Simulation summary

| Formula | Symmetry | Method | Result |
|---|---|---|---|
| Al2Cu4Ca3 | C2/m | r²SCAN | mean Bader basin volume (Ca) 15.3 Å³; mean Bader basin volume (Cu) 24.5 Å³; mean Bader basin volume (Al) 19.1 Å³ |
| ZrCeN2Te | P2_1/m | r²SCAN | mean Bader basin volume (Ce) 18.3 Å³; mean Bader basin volume (Zr) 12.8 Å³; mean Bader basin volume (N) 14.0 Å³; mean Bader basin volume (Te) 41.2 Å³ |
| Cu3SmPb2Sr2O8 | P4/mmm | r²SCAN+U | mean Bader basin volume (Sr) 16.5 Å³; mean Bader basin volume (Pb) 22.4 Å³; mean Bader basin volume (Sm) 14.2 Å³; mean Bader basin volume (Cu) 11.5 Å³; mean Bader basin volume (O) 13.2 Å³ |
| C12H19Cl3N2O | P1 | r²SCAN+rVV10 | mean Bader basin volume (C) 8.8 Å³; mean Bader basin volume (H) 5.5 Å³; mean Bader basin volume (O) 15.9 Å³; mean Bader basin volume (N) 11.9 Å³; mean Bader basin volume (Cl) 31.0 Å³ |
| SnZnMg6 | P4/mmm | r²SCAN | mean Bader basin volume (Mg) 11.3 Å³; mean Bader basin volume (Zn) 45.6 Å³; mean Bader basin volume (Sn) 54.8 Å³ |
| Al2In2Ba3 | C2/m | r²SCAN | mean Bader basin volume (Ba) 33.0 Å³; mean Bader basin volume (In) 47.5 Å³; mean Bader basin volume (Al) 31.4 Å³ |
| In8GaSn6 | R-3 | r²SCAN | mean Bader basin volume (In) 27.0 Å³; mean Bader basin volume (Ga) 19.6 Å³; mean Bader basin volume (Sn) 29.6 Å³ |
| C16H20Cl2N4O4 | C2 | r²SCAN+rVV10 | mean Bader basin volume (C) 9.4 Å³; mean Bader basin volume (H) 4.3 Å³; mean Bader basin volume (O) 16.6 Å³; mean Bader basin volume (N) 14.1 Å³; mean Bader basin volume (Cl) 34.2 Å³ |
| La5Co2Pd | I4/mcm | r²SCAN | mean Bader basin volume (La) 26.0 Å³; mean Bader basin volume (Co) 21.8 Å³; mean Bader basin volume (Pd) 32.9 Å³ |
| NaCuBr4 | P21/c | r²SCAN+rVV10 | mean Bader basin volume (Na) 9.5 Å³; mean Bader basin volume (Cu) 12.6 Å³; mean Bader basin volume (Br) 34.6 Å³ |
| Fe5VTa2B2 | P4/mbm | r²SCAN | mean Bader basin volume (Ta) 12.6 Å³; mean Bader basin volume (V) 9.7 Å³; mean Bader basin volume (Fe) 11.5 Å³; mean Bader basin volume (B) 8.2 Å³ |
| C18H24I2 | P-1 | r²SCAN+rVV10 | mean Bader basin volume (C) 7.3 Å³; mean Bader basin volume (H) 6.2 Å³; mean Bader basin volume (I) 44.0 Å³ |